Calculated properties

Formula; Case; Method; Remark; Initial-state indium 1s core-electron binding energy minus its mean value in the film without defects [eV]; Change in the atom's initial-state In 1s binding energy on introducing the defect [eV]
amorphous In-Ga-Zn oxide (In:Ga:Zn = 5:1:6); "In atom (with a share of the trapped electrons; neighbours O at 2.14, 2.20, 2.24 and 2.36 Å; H at 2.03 Å; nearest metal In at 2.89 Å; 1.85 Å from the defect) at an O vacancy with one H 2.6 Å away (charge -1; as H on metal; the missing O was bonded to 2 In and 2 Zn; the metals nearest to the vacant site are In at 1.6 Å, In at 1.9 Å, Zn at 2.6 Å, Zn at 2.7 Å and Zn at 2.9 Å)"; r²SCAN; "not checked against measurements; a learned potential made the glass; it may ionize in a larger cell; metals trap two of the electrons, and in HSE06 such forms are almost never as stable as charge +1; without the cell's charged background, about 0.2 eV higher per unit of positive charge; with the core hole its sign may differ"; 0.25; 0.09